{"formula": "W(110) (clean surface)", "case": "reaction C6H9* + H2 → BuCCH + H* at a full inhibitor layer of 1-hexyne (bound by BuCCH → C6H9* + ½ H2; 5.4 per nm²), A = 1.48 nm² per cell", "xc": "RPBE//r2SCAN+rVV10", "remark": "r2SCAN+rVV10 missed its lab check on layers' densities and losses; a barrierless path may exist; a higher saddle may lie on the way; a lower path may exist; the saddle may be that of another motion", "activation barrier (from the adsorbed state) [eV]": 0.57, "transition-state energy (relative to the separated reactants) [eV]": 0.88, "largest barrier from a minimum on the path itself [eV]": 1.19}
{"formula": "bare TiN(100)", "case": "reaction MoO2Cl2 → MoO2Cl* + Cl* at a full inhibitor layer of butanoic acid (bound by nPrCOOH → C4H7O2* + ½ H2; 5.6 per nm²), 1.78 nm² cell", "xc": "r2SCAN+rVV10", "remark": "not checked against measurements; from a constrained structure, not a true saddle; its electronic state is in doubt; the adsorbed precursor is ionized, so this holds only at about one per cell", "activation barrier (from the adsorbed state) [eV]": 3.15}
{"formula": "methylated amorphous SiO2 (a model of SiOCH), with 2.8 Si-CH3 and 1.4 OH per nm², carrying the product of O-H* + Mo(C6H6)2 → O-Mo(C6H6)(C6H6·H)*", "case": "reaction Mo(C6H6)(C6H6·H)* + H2 → Mo(C6H6·H)(H2)* + C6H6 (with the co-reactant's H-H bond parted), A = 1.45 nm² per cell", "xc": "ωB97M-V//r2SCAN+rVV10", "remark": "not checked against measurements; a lower path may exist; one patch of a glass that a learned potential made; the slab may have a lower form", "activation barrier (from the adsorbed state) [eV]": 0.92, "transition-state energy (relative to the separated reactants) [eV]": 0.84}
{"formula": "amorphous HfO2 surface bearing 6.7 OH groups per nm²", "case": "reaction SiH3(nBu) → SiH2(nBu)* + H* (with one of the surface's OH pulled off it and onto the Si in the product's settled form, so that the unit has no bond to the surface; SiH3(nBu) = butylsilane), A = 1.19 nm² per cell", "xc": "rev-vdW-DF2//r2SCAN+rVV10", "remark": "r2SCAN+rVV10 missed its lab check on barriers; one patch of a glass that a learned potential made", "activation barrier (from the adsorbed state) [eV]": 1.05, "transition-state energy (relative to the separated reactants) [eV]": 0.34}
{"formula": "Si(100)-(2×1) surface with one OH and one H per dimer and all OH groups aligned on one side of the row", "case": "reaction O-H* + HfCp(NMe2)3 → O-Hf(C5H5)(NMe2)2* + HNMe2 (HfCp(NMe2)3 = (cyclopentadienyl)tris(dimethylamido)hafnium), A = 1.18 nm² per cell", "xc": "rev-vdW-DF2//r2SCAN+rVV10", "remark": "r2SCAN+rVV10 missed its lab check on barriers", "activation barrier (from the adsorbed state) [eV]": -0.02, "transition-state energy (relative to the separated reactants) [eV]": -0.90}
{"formula": "Co(0001) (clean surface)", "case": "reaction RuCp2 → C10H9Ru* + H* (by C-H scission; RuCp2 = bis(cyclopentadienyl)ruthenium), A = 0.84 nm² per cell", "xc": "optB88-vdW//r2SCAN+rVV10", "remark": "r2SCAN+rVV10 missed its lab check on barriers; a higher saddle may lie on the way; crowded by its periodic images; the adsorbed molecule has a nearly broken bond", "activation barrier (from the adsorbed state) [eV]": 0.81}
{"formula": "a-Si3N4 with 4.3 NH2/nm² and 4.3 NH/nm²", "case": "reaction N-H* + Cu(hfac)2 → N-Cu(hfac)* + Hhfac (Cu(hfac)2 = bis(hexafluoroacetylacetonato)copper), A = 2.33 nm² per cell", "xc": "optB88-vdW//r2SCAN+rVV10", "remark": "r2SCAN+rVV10 missed its lab check on barriers; a lower, reacted state exists; an unconfirmed saddle; its edge-sharing tetrahedra may be unusually reactive; one patch of a glass that a learned potential made; the saddle may be that of another motion; the slab has a lower form", "activation barrier (from the adsorbed state) [eV]": 1.14}
{"formula": "Cu(100) (clean surface)", "case": "reaction MoCl5 → MoCl5* (between the inhibitors) at a full inhibitor layer of butanethiol (bound by BuSH → C4H9S* + ½ H2; 5.9 per nm²), less one molecule per cell,, A = 1.01 nm² per cell", "xc": "optB88-vdW//r2SCAN+rVV10", "remark": "not checked against measurements; the adsorbed precursor is ionized, so this holds only at about one per cell; the inhibitors move aside, over an unknown barrier; the reference layer relaxed to a lower form; the top may be a constrained point on the way into the layer", "activation barrier (from the adsorbed state) [eV]": 0.44}
{"formula": "Mo(110) (clean surface)", "case": "reaction C3H4F3S* → C3H3F3 + SH* at a full inhibitor layer of CF3C2H4SH (bound by CF3C2H4SH → C3H4SF3* + ½ H2; 5.9 per nm²), A = 1.54 nm² per cell", "xc": "optB88-vdW//r2SCAN+rVV10", "remark": "r2SCAN+rVV10 missed its lab check on layers' densities and losses; from a constrained structure, not a true saddle; the products lie above the transition state; the saddle may be that of another motion", "activation barrier [eV]": 1.30}
{"formula": "AlN(0001), with NH2 on three in four of the top Al atoms and NH3 on the rest, carrying the product of Ru(PhEt)(Et-chd) → Ru(PhEt)* + Et-chd", "case": "reaction Ru(PhEt)* + H2 → Ru(H2)* + PhEt (with the co-reactant's H-H bond parted), A = 1.00 nm² per cell", "xc": "r2SCAN+rVV10", "remark": "not checked against measurements; a higher saddle may lie on the way; a lower path may exist; includes a rearrangement of the surface; the polar slab has an unscreened field; the precursor's own reaction is doubtful", "activation barrier (from the adsorbed state) [eV]": 0.95}
{"formula": "hydroxylated monoclinic ZrO2(-111) (4.5 bridging OH per nm²) bearing the product of O-H* + MoO2Br2 → O-MoO2Br* + HBr", "case": "reaction MoO2Br* + H2 → MoHO2* + HBr, A = 1.33 nm² per cell", "xc": "optB88-vdW//r2SCAN+rVV10", "remark": "not checked against measurements; the adsorbed and transition states count from slightly different forms of the surface; the reference surface relaxed to a lower form", "activation barrier (from the adsorbed state) [eV]": 1.73}
{"formula": "amorphous Al2O3 with 7.2 OH per nm², carrying the product of O-H* + Ru(acac)2(CO)2 → O-Ru(acac)(CO)2* + Hacac", "case": "reaction Ru(acac)(CO)2* + H2 → RuH(CO)2* + Hacac, 2.22 nm² cell", "xc": "rev-vdW-DF2//r2SCAN+rVV10", "remark": "not checked against measurements; one patch of a glass that a learned potential made; the slab has a lower form", "activation barrier (from the adsorbed state) [eV]": 0.92, "transition-state energy (relative to the separated reactants) [eV]": 0.27, "reaction energy (from the separated reactants to the adsorbed products) [eV]": -0.52, "reaction energy (from the separated reactants to the separated products) [eV]": 0.33, "reaction energy (from the separated reactants to the separated products, with the surface annealed) [eV]": 0.18, "desorption energy of the gaseous product [eV]": 0.85}
{"formula": "disordered RuO2 layer on Ru(0001), with 3.8 OH per nm² (a model of ruthenium's native oxide)", "case": "reaction C4H12NOSi* + H2 → C4H13NOSi + H* at a full inhibitor layer of bis(dimethylamino)dimethylsilane (bound by SiMe2(NMe2)2 + H* → SiC4H12N* + C2H7N; 1.9 per nm²), 1.57 nm² cell", "xc": "RPBE//r2SCAN+rVV10", "remark": "r2SCAN+rVV10 missed its lab check on layers' densities and losses; its electronic state is in doubt; one patch of a glass that a learned potential made; the reference surface relaxed to a lower form; the surface rearranged as it relaxed", "activation barrier (from the adsorbed state) [eV]": 0.27, "transition-state energy (relative to the separated reactants) [eV]": 0.31, "reaction energy (from the separated reactants to the adsorbed products) [eV]": -0.43, "reaction energy (from the separated reactants to the separated products) [eV]": -1.01, "desorption energy of the gaseous product [eV]": -0.59}
{"formula": "(2×1)-reconstructed Si0.5Ge0.5(100) with each dimer atom capped by one H", "case": "reaction Si-H* + PH2(tBu) → Si-PH(tBu)* + H2 (PH2(tBu) = (tert-butyl)phosphine), A = 1.22 nm² per cell", "xc": "rev-vdW-DF2//r2SCAN+rVV10", "remark": "r2SCAN+rVV10 missed its lab check on barriers; one random arrangement of the alloy", "activation barrier (from the adsorbed state) [eV]": 1.75, "transition-state energy (relative to the separated reactants) [eV]": 1.41}
{"formula": "bare C54 TiSi2(001) surface", "case": "reaction C3H9Si* → CH3* + C2H6Si* at a full inhibitor layer of (dimethylamino)trimethylsilane (bound by SiMe3(NMe2) → SiC3H9* + C2H6N*; 1.3 per nm²), A = 1.57 nm² per cell", "xc": "RPBE//r2SCAN+rVV10", "remark": "r2SCAN+rVV10 missed its lab check on layers' densities and losses; the slab has a lower form", "activation barrier [eV]": 1.10}
{"formula": "Pt(111) (clean surface)", "case": "reaction Ru(acac)2(CO)2 → C12H13O6Ru* + H* (by C-H scission; Ru(acac)2(CO)2 = bis(acetylacetonato)dicarbonylruthenium), A = 1.67 nm² per cell", "xc": "RPBE//r2SCAN+rVV10", "remark": "r2SCAN+rVV10 missed its lab check on barriers; the adsorbed molecule has a nearly broken bond", "activation barrier (from the adsorbed state) [eV]": 1.12}